Formula	Space group	System	Method	Remark	Result
ordered GaTe0.25Se0.75	-	free-standing 2D crystal	DFT-PBEsol	-	mean distance to the nearest neighbour 2.468 Å; height between the outermost atoms 4.955 Å; lattice constant a 3.829 Å; lattice constant b 6.604 Å; mean distance from Te to its 3 nearest neighbours 2.623 Å; mean distance from Se to its 3 nearest neighbours 2.476 Å
rhombohedral CuNi2Co2	#166	(10-11) face, 6.4 Å thick film	DFT-PBEsol	-	mean distance to the nearest neighbour 2.371 Å; distance between the film's outermost nuclei 5.554 Å; shortest distance between two atoms 2.333 Å
hexagonal FeNi	#187	(11-20) face, 3.7 Å thick film	DFT-PBEsol	-	mean distance to the nearest neighbour 2.378 Å; distance between the film's outermost nuclei 2.383 Å; shortest distance between two atoms 2.338 Å
FeCoP2S6	C2	sheet, 1 layer	rev-vdW-DF2	-	mean distance to the nearest neighbour 2.111 Å; height between the outermost atoms 3.251 Å; lattice constant a 5.812 Å; lattice constant b 10.02 Å
tetragonal Ga4Sr	#139	(100) face, 8.8 Å thick film	DFT-PBEsol	-	mean distance to the nearest neighbour 2.755 Å; distance between the film's outermost nuclei 6.975 Å; shortest distance between two atoms 2.573 Å
D022 Pd3Nb	-	(100) face, 3.9 Å thick film	DFT-PBEsol	-	mean distance to the nearest neighbour 2.603 Å; distance between the film's outermost nuclei 2.307 Å; shortest distance between two atoms 2.565 Å
rhombohedral ordered Mg0.5Zn0.5O	#166	(11-20) face, 7.6 Å thick film	DFT-PBE	-	mean distance to the nearest neighbour 2.060 Å; distance between the film's outermost nuclei 6.015 Å; shortest distance between two atoms 2.000 Å
trigonal SnO2	#152	(0001) face, 8.3 Å thick film	DFT-PBEsol	-	mean distance to the nearest neighbour 1.957 Å; distance between the film's outermost nuclei 6.128 Å; shortest distance between two atoms 1.923 Å
tetragonal ordered Sn0.5Si0.5O2	#82	(100) face, 7.9 Å thick film	DFT-PBEsol	-	mean distance to the nearest neighbour 1.684 Å; distance between the film's outermost nuclei 5.509 Å; shortest distance between two atoms 1.614 Å
MoRu	P-6m2	(11-20) surface, 6.8 Å film	DFT-r2SCAN	-	mean distance to the nearest neighbour 2.582 Å; distance between the film's outermost nuclei 5.294 Å; shortest distance between two atoms 2.548 Å
tetragonal CuNi3	#139	(100) face, 5.3 Å thick film	DFT-PBE	-	mean distance to the nearest neighbour 2.466 Å; distance between the film's outermost nuclei 3.614 Å; shortest distance between two atoms 2.445 Å
rhombohedral GaLiSe2	#160	(11-20) face, 6.1 Å thick film	DFT-PBE	-	mean distance to the nearest neighbour 2.381 Å; distance between the film's outermost nuclei 4.784 Å; shortest distance between two atoms 2.283 Å
monoclinic ordered Na0.5Li0.5Ga4	#12	(010) face, 6.3 Å thick film	DFT-PBEsol	-	mean distance to the nearest neighbour 2.636 Å; distance between the film's outermost nuclei 4.438 Å; shortest distance between two atoms 2.467 Å
orthorhombic Al2GaP2N	#44	(100) face, 9.0 Å thick film	DFT-PBEsol	-	mean distance to the nearest neighbour 2.121 Å; distance between the film's outermost nuclei 7.998 Å; shortest distance between two atoms 1.858 Å
MoSiC2	P63mc	(11-20) surface, 6.2 Å film	DFT-PBE	-	mean distance to the nearest neighbour 1.875 Å; distance between the film's outermost nuclei 4.971 Å; shortest distance between two atoms 1.797 Å
WCoAl	P3112	(0001) surface, 6.4 Å film	DFT (LDA)	-	mean distance to the nearest neighbour 2.428 Å; distance between the film's outermost nuclei 5.238 Å; shortest distance between two atoms 2.326 Å
CoNi	Pmmn	(001) surface, 12.8 Å film	DFT-PBEsol	-	mean distance to the nearest neighbour 2.387 Å; distance between the film's outermost nuclei 11.88 Å; shortest distance between two atoms 2.335 Å
orthorhombic TiHf2N3	#71	(001) face, 9.4 Å thick film	DFT-PBEsol	-	mean distance to the nearest neighbour 2.132 Å; distance between the film's outermost nuclei 7.624 Å; shortest distance between two atoms 2.062 Å
orthorhombic ordered CrAs0.5Sb0.5	#31	(100) face, 7.3 Å thick film	DFT-PBEsol	-	mean distance to the nearest neighbour 2.494 Å; distance between the film's outermost nuclei 6.301 Å; shortest distance between two atoms 2.448 Å
rhombohedral PdFe	#166	(11-20) face, 9.5 Å thick film	DFT-PBE	-	mean distance to the nearest neighbour 2.573 Å; distance between the film's outermost nuclei 8.144 Å; shortest distance between two atoms 2.436 Å
w-BN	#186	(10-10) face, 8.8 Å thick film	DFT-PBEsol	-	mean distance to the nearest neighbour 1.496 Å; distance between the film's outermost nuclei 7.217 Å; shortest distance between two atoms 1.390 Å
CrSbS3	P3m1	sheet, 2 layers	rev-vdW-DF2	-	mean distance to the nearest neighbour 2.412 Å; height between the outermost atoms 15.41 Å; mean spacing of the layers 9.146 Å
monoclinic FeCrB8	#10	(110) face, 5.0 Å thick film	DFT-PBE	doubtful	mean distance to the nearest neighbour 1.730 Å; distance between the film's outermost nuclei 3.430 Å; shortest distance between two atoms 1.631 Å
orthorhombic ordered W0.5Mo0.5	#67	(110) face, 5.1 Å thick film	DFT-PBEsol	-	mean distance to the nearest neighbour 2.496 Å; distance between the film's outermost nuclei 3.479 Å; shortest distance between two atoms 2.479 Å